Simulation summary

DD-r2SCAN + one-dimensional multiphonon theory with HSE06 coupling gives Y on Hf's site next to a vacancy of O in monoclinic HfO2 in P21/c (on the O site with 3 Hf neighbours at a mean 2.08 Å, net spin 0 μB at charge +1 and 1 μB at charge 0, in a metastable form at charge 0) (remark: such values missed their lab check badly, and real capture can be far faster) a direct multiphonon-emission cross section for conduction-band electron capture at 300 K, q = +1 of 8.9e-16 cm².

DD-PBE0 on HSE06 geometries predicts that the zinc-lithium pair ($\mathrm{Zn_{Al}}$–$\mathrm{Li_{Al}}$) in wurtzite aluminum nitride (charge -1, spin 1, about Cs symmetry, nucleus: Al with 4 N at 1.87 to 1.91 Å, 1.91 Å from the atom with the most spin) has a ²⁷Al quadrupolar coupling constant of 5.51 MHz and an integrated spin magnetization in the atom's Voronoi volume of 0.001 electrons.

r2SCAN gives a silicon-for-carbon substitution in hafnium carbide in No. 225 a Si Bader charge of -1.33 e, a local magnetic moment on Si of 0 μ_B, a V$_{rel}$ of 11.6 Å³ and a d$_{min}$(Si-Hf) of 2.47 Å.

rev-vdW-DF2//r2SCAN+rVV10 predicts that the reaction F* + SiMe3* → SiMe3F (ligand's removal by a reducing agent's fragment; following SiMe3F → SiMe3* + F*; the grafted Si is bonded to three W of the surface) on bare W(110) (1.13 nm² cell) (remark: not checked against measurements) has a reaction barrier of 0.75 eV.

PBEsol ΔSCF on r2SCAN+rVV10 geometries predicts that a C atom (in C2H5Zn; bonded to 2 H, C and Zn) of the adsorbed product of the step O-H* + ZnEt2 → O-ZnEt* + C2H6 on Si$_{0.5}$Ge$_{0.5}$(100) with Si–OH and Ge–H on every dimer, alternating sides along the dimer row (surface coverage 0.82 nm⁻²) (remark: its lab check passed, but had no case like this; one random arrangement of the alloy; the product may have lower forms) has an E$_{B}$(C 1s) (adsorbate-free surface E$_{vac}$ = 0, calibrated to one experimental line) of 289.06 eV.

PBEsol on HSE06 geometries gives the oxygen-titanium pair ($\mathrm{O_{i}}$–$\mathrm{Ti_{Ga}}$) in beta-gallium oxide (charge 0, spin 1/2, on the Ga site with 6 O at a mean 2.00 Å, about C1 symmetry, nucleus: Ga with 5 O at 1.85 to 2.01 Å, 2.01 Å from the atom with the most spin) (remark: this charge is never the stable one; the isotropic part lacks core polarization) an isotropic hyperfine parameter a(⁶⁹Ga) of -67.8 MHz and an anisotropic part (A∥ − a$_{iso}$)/2 of the ⁶⁹Ga hyperfine interaction of -1.51 MHz.

r2SCAN+rVV10 predicts that initially bare amorphous InGaZnO4, after adsorbing 3.4 HCl per nm² (1.16 nm² cell) (remark: a rebuilt layer, which a real surface needn't reach; one patch of a glass that a learned potential made) has an avg. Bader partial charge prior to modification, surface O binding 1 added H of -1.24 e, a final-state mean Bader charge of surface oxygen bonded to 1 added H of -1.26 e, a mean length of the intact back bonds to Ga, In, Zn before the modification (surface O bonded to 1 H of the added atoms) of 1.891 Å and a mean length of the intact back bonds to Ga, In, Zn after the modification (surface O bonded to 1 H of the added atoms) of 1.994 Å.

r2SCAN predicts that a Si dangling bond (backed by three O) with added Cl near the interface of SiO2 on Si0.5Ge0.5(001) strained to Si (3.2 Å into the a-SiO$_{2}$ from interface 2) (remark: one site in one model; the site was built around H, so may be tight; a lower structure may be missing; not checked against measurements) has a chlorine binding energy (positive when bound, relative to the free atom) for a charge-conserving reaction at q = 0 of 5.01 eV, an energy released on binding a free Cl atom when E$_{F}$ lies at the top of the Si$_{0.5}$Ge$_{0.5}$ valence band of 5.01 eV, an energy released on binding a free Cl atom with the Fermi level in the middle of the Si$_{0.5}$Ge$_{0.5}$ band gap of 5.01 eV and an energy released on binding a free Cl atom with the Fermi level at the bottom of the Si$_{0.5}$Ge$_{0.5}$ conduction band of 5.01 eV.

rev-vdW-DF2//r2SCAN+rVV10 gives the removal of one surface atom as VCl4(g) on initially bare VN(100), after replacing 6.0 N per nm² by 3 Cl each (A = 0.67 nm² per surface cell) (remark: not checked against measurements; a rebuilt layer, which a real surface needn't reach; an upper bound; its electronic state is in doubt) an E$_{removal}$ (easiest site found, any ligands from the surface) of 2.12 eV.

RPBE-D3//r2SCAN+rVV10 predicts that SiH2(NHtBu)2 adsorbed on GaN(0001), with NH2 on three in four of the top Ga atoms and NH3 on the rest (undissociated, 0.95 molecules/nm²) (remark: not checked against measurements; the slab has an unscreened polarization field) has an adsorption energy E$_{ads}$ (negative = exothermic) of -0.75 eV.

r2SCAN with semicore states gives an O atom (bonded to 1 In, 1 Ga and 1 Zn at 1.88 to 2.14 Å) in amorphous 1:1:2 indium-gallium-zinc oxide (pristine, quenched model 8) (remark: such values missed their lab check; a learned potential made the glass) a nuclear quadrupole coupling constant C_Q of ¹⁷O of 3.46 MHz.

r2SCAN predicts that near-interfacial Ga_i defect in an a-Al$_{2}$O$_{3}$/a-InGaZn$_{4}$O$_{7}$ stack (4.7 Å into the amorphous Al2O3 from interface 1, bonded to 5 O at charge +3, bonded to 1 Al + 2 O at charge +1) (remark: one site in one model; one charge is only metastable; not converged with the cell's size; the same calculation in HSE06 missed its lab check) has a +3/+2 trap level above the valence band edge of amorphous InGaZn$_{4}$O$_{7}$ of 2.53 eV and a +3/+1 trap level above the valence band edge of amorphous InGaZn$_{4}$O$_{7}$ of 1.92 eV.

PBEsol gives dititanium nitride in No. 136 (anti-rutile-type structure, in shear on (010) along [001], other stresses relaxed) a Cauchy shear stress τ under 1.4% shear deformation of 2.10 GPa, a Cauchy shear stress τ under 3.5% shear deformation of 5.21 GPa, a Cauchy shear stress τ under 7% shear deformation of 10.3 GPa, a Cauchy shear stress τ under 10.5% shear deformation of 15.0 GPa, a Cauchy shear stress τ under 14% shear deformation of 18.9 GPa and a Cauchy shear stress τ under 17.5% shear deformation of 21.1 GPa.

binary-encounter-Bethe (BEB) theory on Hartree-Fock orbitals with an ωB97M-V threshold gives gaseous W(CO)5(NMe3) (name: pentacarbonyl(trimethylamine)tungsten) (remark: not checked against measurements; its ionization threshold is unsure) a Maxwell-averaged electron ionisation rate coefficient ⟨σv⟩ at T$_{e}$ = 2 eV of 1.7e-15 m³/s, a Maxwell-averaged electron ionisation rate coefficient ⟨σv⟩ at T$_{e}$ = 3 eV of 8.5e-15 m³/s, a Maxwell-averaged electron ionisation rate coefficient ⟨σv⟩ at T$_{e}$ = 5 eV of 4.1e-14 m³/s and a Maxwell-averaged electron ionisation rate coefficient ⟨σv⟩ at T$_{e}$ = 10 eV of 1.9e-13 m³/s.

PBEsol predicts that polar orthorhombic (Pca21) ZrO2 with La on 3.12% of the cation sites and Cl on 1.56% of the anion sites (stress-free, one quasi-random Zr31LaO63Cl cell, uniform polarization reversal with the polar and spacer layers swapping roles) (remark: not checked against measurements) has an energy of the switched state referenced to the as-built state, dopants staying on the same sites of 28.6 meV per formula unit and a spontaneous polarisation along c, taken as half the switched charge of 49.3 μC/cm2.

PBEsol ΔSCF on HSE06 geometries predicts that a Si atom (bonded to 1 H at 1.46 Å, 2 O at 1.61 to 1.66 Å and 1 N at 1.73 Å; bonded to the added H; 1.8 Å into the amorphous SiO2 from the interface at the Si face (0001) of 4H-SiC) at an O vacancy with added 2 H (charge +2; 1.3 Å into the amorphous SiO2 from the interface at the Si face (0001) of 4H-SiC) in a stack of 4H-SiC with a nitrided SiO$_{2}$ dielectric on its polar faces (remark: atoms' shifts narrowly missed their lab check; one small model of the interface; the frozen core made Si's shifts 12% too large in test molecules) has a defect-induced shift in the Si 2p binding energy of the same atom of 0.02 eV, an initial-state contribution to the Si 2p core-level shift relative to the same atom without the defect of 0.13 eV and a final-state component of the Si 2p CLS vs. the same atom in the defect-free cell of -0.11 eV.

HSE06-D3(BJ)//r2SCAN+rVV10 predicts that the reaction Li* + F* + H2O(g) → Li(OH)* + HF(g) at a top Li atom (originally bonded to 5 F) on LiF(100) facet (A = 1.18 nm² per surface cell) (remark: not checked against measurements) has a reaction energy of the ligand's uptake of 0.93 eV.

DD-PBE0 on HSE06 geometries predicts that the oxygen-hafnium pair ($\mathrm{O_{i}}$–$\mathrm{Hf_{Y}}$) in cubic yttrium oxide (charge 0, spin 1/2, on the Y site with 6 O at a mean 2.28 Å, about C1 symmetry, nucleus: Y with 7 O at 2.24 to 2.49 Å, 2.29 Å from the atom with the most spin) (remark: this charge is never the stable one) has an integrated spin magnetization in the atom's Voronoi volume of -0.007 electrons.

ωB97M-V//r2SCAN+rVV10 gives SF6 adsorbed on hydroxylated wurtzite ZnO(0001), with 5.6 bridging OH per nm² (coverage 0.92 per nm², intact) (remark: not checked against measurements; the slab has an unscreened polarization field) an adsorption energy E$_{ads}$ (negative = exothermic) of -0.31 eV.

PBEsol on r2SCAN+rVV10 geometries predicts that a shorted capacitor of polar (Pca21) HfO2 (001) between N-ended ZrN(111) electrodes (8 cation planes thick, rock-salt ZrN strained to fit the film, abrupt single-domain model, polarization counted from cubic fluorite) (remark: not checked against measurements; the electrode is strained by up to 6.9%; an electrode reconstructed) has a normal component of the electric field within the film (negative if directed against the polarisation) of 8.2 MV/cm.

r2SCAN on HSE06 geometries predicts that the niobium-chlorine pair ($\mathrm{Nb_{Zr}}$–$\mathrm{Cl_{O}}$) in baddeleyite (zirconia) (charge -1, spin 1/2, on the O site with 3 Zr at a mean 2.09 Å, about C1 symmetry, nucleus: Zr with 7 O at 2.11 to 2.31 Å, 3.02 Å from the atom with the most spin) (remark: hardly checked against measurements for such a metal; the isotropic part lacks core polarization; in a test radical the isotropic part was over 25% off the all-electron value) has a b(⁹¹Zr) (axial hf coupling, A∥ = a + 2b) of 1.63 MHz.

optB88-vdW//rev-vdW-DF2 predicts that the splitting of adsorbed SiFI₂ into adsorbed SiI₂ and one fluorine adatom on the silicon-terminated (210) face of HfSi (axis lengths b < c < a) (remark: not checked against measurements) has a ΔE$_{rxn}$ (species adsorbed separately) of -0.19 eV.

HISS predicts that a technetium-for-tin substitution in rutile tin dioxide (total magnetic moment 2 μB for q = +1 and 3 μB for q = 0) (remark: from an extrapolated curve; such barriers missed their lab check, and real ones can be far lower) has a classical hole capture barrier at charge 0 from the configuration coordinate diagram of 0.18 eV.

LAK with a full core hole on r2SCAN geometries gives an O atom (neighbours Zn at 1.92 Å (which has 4 O), Ga at 2.07 Å (5 O), Zn at 2.24 Å (5 O), In at 2.30 Å (5 O), In at 2.34 Å (5 O); 2.88 Å from the defect) at an O vacancy (charge +2; the missing O was bonded to 3 In and 1 Zn; nearest metals In at 2.3 Å, In at 2.3 Å, In at 2.4 Å, Zn at 2.8 Å and Zn at 3.3 Å) in amorphous 2:1:3 indium-gallium-zinc oxide (remark: such values missed their lab check; a learned potential made the glass) an O K-edge onset energy relative to that of the same atom in the defect-free cell of -0.04 eV and an O K-edge absorption centroid shift relative to the same atom without the defect of 0.11 eV.